| compound | symmetry | case | method | remark | result |
|---|---|---|---|---|---|
| β-Ga2O3 | C2/m | Ir on Ga's site, on the Ga site with 6 O neighbours at a mean 2.00 Å, net spin 2 μB at charge +2 and 1 μB at charge +1 | HSE06 | such values missed their lab check | emission bandwidth at 0 K for electron capture by a center of charge +2 0.51 eV |
| SiH2I2* dissociation to SiH2I* and I* on the Ni/Si-terminated NiSi(111) surface at a preadsorbed PF3 coverage of 2.6 nm⁻² | - | lateral cell area: 1.16 nm² | harmonic transition-state theory on r²SCAN+rVV10//rev-vdW-DF2 | the same calculation in rev-vdW-DF2 missed its lab check on clean surfaces' barriers; the layer rearranges into a higher form than its reference, and a lower one may exist | log10 k_b (s⁻¹ per site, unit coverages) at 300 °C -7.5 |